| formula | symmetry | case | functional | ²⁷Al nuclear quadrupole coupling constant (NQCC) [MHz] | Voronoi atomic spin population ρ [electrons] |
|---|---|---|---|---|---|
| α-Al2O3 | R-3c | Mg on Al's site next to N on O's site, charge -1, spin 1/2, about C1 symmetry, nucleus: Al with 1 N at 1.86 Å and 5 O at 1.86 to 2.01 Å, 1.86 Å from the atom with the most spin | DD-PBE0 on HSE06 geometries | -9.33 | 0.000 |
| 2H-AlN | - | Pd replacing Al (Pd_Al), charge +1, spin 1, about C3v symmetry, nucleus: Al with 4 N at 1.87 to 1.93 Å, 3.19 Å from the atom with the most spin, mean of 3 alike | DD-PBE0 on HSE06 geometries | 4.27 | 0.003 |